Calculated properties

| Crystal | Space group | System | Method | Remark | Result | expt. |
|---|---|---|---|---|---|---|
| Ag2HgSnSe2S2 | C2, #5 | - | r2SCAN+rVV10 | - | mean atomic volume 25.7 Å^3/atom | - |
| Sc3TaN4 | Cmmm, #65 | - | r2SCAN+rVV10 | - | ΔEf -2.08 eV per atom | - |
| BiAsO4 | I41/a | - | hybrid DFT (HSE06) | - | theoretical direct gap Eg^dir 4.58 eV; density 7.62 g cm⁻³; E_hull (compound itself excluded from the hull) 17 meV per atom | density 7.64 g/cm³ (tetrarooseveltite, scheelite type, from X-ray cell) |
| ReOs3 | P63/mmc, #194 | (10-10) facet | DFT (r2SCAN) | - | work function Φ 4.89 eV | - |
| AgZn3InS5 | C2221, #20 | (310) facet | r2SCAN+rVV10 | - | surface formation energy 0.68 J/m2 | - |
| BaY2NiO5 | Immm, #71 | - | r2SCAN+U+rVV10, without spin-orbit coupling, at 300 K | - | DOS effective mass of electrons mde 0.78 mₑ; hole density-of-states effective mass 2.54 mₑ | - |
| CaTb3Mn4O12 | Pm, #6 | - | DFT (r2SCAN) | 4f moments left out | magnetization M 0.75 Bohr magnetons per atom | - |
| Y5Al3C4 | P4/mbm, #127 | (110) facet | r2SCAN+rVV10 | - | surface formation energy 1.53 J/m2 | - |